Calculated properties

With HSEsol, we obtain for an Y dopant on a Si site (YSi) in alpha-quartz SiO2 (ground-state structure at each charge state q) (remark: not checked against measurements) an Ω_rel at q = 0 of 20.8 Å³.
With a mean-field microkinetic model on r2SCAN+rVV10//rev-vdW-DF2 (worse than guessing on published processes), we obtain for thermal ALD cycle [RuCl2(CO)3]2/purge/NH3/purge/H2/purge for Ru growth on Ru(0001) (doses: 10 Pa for 2 s then 100 Pa for 10 s then 100 Pa for 10 s, with 5 s purges) (remark: this model missed its lab check; the model has no sink for the precursor's carbon, so any that stays limits growth; no sign that the precursor is stable; near this end, the outcome rests on a by-product's vapour pressure, which is very unsure) an ALD process window, max. temperature (50–400 °C scanned) of 375 °C.
With transition-state theory on optB88-vdW//r2SCAN+rVV10, we obtain for the reaction C2H5O* + H2O → EtOH + OH* at a full inhibitor layer of ethanol (bound by EtOH → C2H5O* + ½ H2; 5.9 per nm²) on pristine Mo(110) (1.54 nm² surface unit cell, gas-phase pressure of 10 Pa) (remark: r2SCAN+rVV10 missed its lab check on layers' densities and losses; the reference surface relaxed to a lower form) an Ea for desorption of the gaseous product (Arrhenius, 250 °C) of 0.79 eV and a 250 °C desorption rate constant of the gaseous product, as log10(k/s⁻¹) of 10.2.
With HISS, we obtain for V_O defect in amorphous InGaZnO4 with a low density of 5.53 g/cm³ (168-atom cell, configuration 1, Fermi energy at the conduction band edge, ½O2 reference) (remark: a learned potential made the glass; not checked against measurements) a ΔEf of the most stable configuration among the sites, q = +2 of 3.32 eV and a ΔEf of the most stable configuration among the sites, q = 0 of 2.91 eV.
With LAK on r2SCAN geometries, we obtain for an O atom (bonded to 2 In and 1 Ga; 3.03 Å from the defect) at an O vacancy (charge +2; the missing O was bonded to 1 In, 1 Ga and 1 Zn; nearest metals Zn at 2.2 Å, In at 2.2 Å, Ga at 2.3 Å, Zn at 3.3 Å and In at 3.4 Å) in amorphous In-Ga-Zn oxide (In:Ga:Zn = 4:2:3) (remark: such values missed their lab check; a learned potential made the glass) a nuclear quadrupole coupling constant C_Q of ¹⁷O of 4.87 MHz.
Calculations on a surface Hf atom (bonded to 6 O, and to F of the adsorbate; 1.6 Å below the adsorbate-free surface's top heavy atom; one of 2 alike) beside intact adsorbed SiF4 on OH-terminated m-HfO2(-111) (terminal OH: 2.3 nm⁻², bridging OH: 2.3 nm⁻²) (areal coverage of 0.76 per square nanometer) with r2SCAN+rVV10 yield a minimum Hf–O bond length of 2.02 Å, a distance from Hf to its farthest bonded O neighbor of 2.25 Å and a d(Hf–F_ads) of 2.16 Å.
Calculations on the reaction Zn(SCH3)2* → Zn vacancy + Zn(SCH3)2(g) at a top Zn atom (originally bonded to 4 F and 1 O) on fluorinated (10-10) facet of wurtzite-phase ZnO carrying 11.9 F per square nanometre (1.34 nm² supercell) with HSE06-D3(BJ)//r2SCAN+rVV10 (remark: not checked against measurements; the surface is metastable, as it has a lower form) yield a desorption energy (E_des) of the etch product of 3.24 eV.
Calculations on AlHCl2* → AlCl2* + H* on Ir(111) with RPBE//rev-vdW-DF2 (remark: a bond is so stretched that an adsorbate may be little more than its pieces) yield a transition-state energy relative to the adsorbed reactant of 0.19 eV.
Calculations on the Al(CH2CHCH2)(CH3) adsorbate on the Al/Co-terminated CoAl(110) facet with r2SCAN+rVV10//rev-vdW-DF2 (remark: the same calculation in rev-vdW-DF2 missed its lab check; the slab's lower magnetic state isn't used) yield a ΔEf (vs. Al(s), CH4(g), H2(g)) of 1.35 eV.
Calculations on NbRh3 (P63/mmc) ((10-11) top surface, current along [-12-10], single crystal with fully diffuse surfaces) with r2SCAN + a Boltzmann size-effect model (remark: not checked against measurements; its bulk resistivity comes from a calculation that missed its lab check) yield a resistivity of a 5 nm wide square wire at 295 K of 29.8 uOhm cm, a resistivity of a 10 nm wide square wire at 295 K of 20.6 uOhm cm and a resistivity of a 20 nm wide square wire at 295 K of 15.9 uOhm cm.
With harmonic transition-state theory on rev-vdW-DF2, we obtain for the reaction Rh(acac)* + H* → Rh* + Hacac* on Rh(111) (Hacac: acetylacetone (enol), acac: acetylacetonate) (remark: this method missed its lab check on barriers; the saddle is only one stage's, and another may be higher; DFT didn't follow the whole path) a log10 k_fwd (s⁻¹ per site, unit coverages) at 200 °C of 1.5, a log10 k_fwd (s⁻¹ per site, unit coverages) at 300 °C of 3.5, a log10 k_fwd (s⁻¹ per site, unit coverages) at 400 °C of 4.9 and a common logarithm of the rate constant of the back reaction in s⁻¹ per site, at 300 °C and unit coverages of 8.1.
With r²SCAN, we obtain for an O atom (bonded to 1 Ga and 2 Zn at 1.81 to 1.94 Å) (the lower in coupling of 2 such) in amorphous Ga-Zn-O with Ga:Zn = 1:2 (pristine, quenched model 1) (remark: such values missed their lab check; a learned potential made the glass; the sign means little, as η is near 1) a nuclear quadrupole coupling constant C_Q of ¹⁷O of 4.23 MHz and an EFG asymmetry parameter η of 0.98.
With rev-vdW-DF2, we obtain for an adlayer of OH on Al/Sc-terminated Al3Sc(111) (1.16 nm² cell) (remark: not checked against measurements) an average formation energy per adsorbed species at 0.9 per square nanometre, relative to H2O and H2 in the gas phase of -1.51 eV, an average formation energy per adsorbed species at 3.4 per square nanometre, relative to H2O and H2 in the gas phase of -1.46 eV, an average formation energy per adsorbed species at 6.9 per square nanometre, relative to H2O and H2 in the gas phase of -1.43 eV, an average formation energy per adsorbed species at 10.3 per square nanometre, relative to H2O and H2 in the gas phase of -1.40 eV and an average formation energy per adsorbed species at 13.8 per square nanometre, relative to H2O and H2 in the gas phase of -1.34 eV.
Calculations on the C-H pair (C_Si–H_i) in Si (charge -1, C3v symmetry, local vibrational mode: the highest of 4, mainly a stretch of C-H) with PBEsol at r2SCAN's lattice (remark: rough, as the stretch pulls hard on its neighbours) yield a harmonic mode frequency ω (64-site supercell, Brillouin zone sampled at one point) of 2238 cm⁻¹.